Sc-site Nb in ScFe4Ga in F-43m (1 out of 4) was studied in r²SCAN (remark: doubtful), where its net spin moment of the cell equals 33.41 μB.

Sr-site Na (8-fold site) in Sr3Sc2O6 in I4/mmm (1 out of 9) was studied in r²SCAN (remark: doubtful: the moment doesn't fit the electron count, so bands are partly filled on this k-mesh), where its net spin moment of the cell equals 0.881 μB and its largest spin moment on one atom equals 0.082 μB.

Within DD-r²SCANH, Bi-site Re in skippenite (Bi2Se2Te) in R-3m (1 out of 14) is found to have a net spin moment of the cell of 2 μB and a largest spin moment on one atom of 1.558 μB.

Within r²SCAN, Cu substituting for Al in delafossite AgAlO2 in R-3m (1 in 7) is found to have a net spin moment of the cell of 2 μB and a largest spin moment on one atom of 0.913 μB.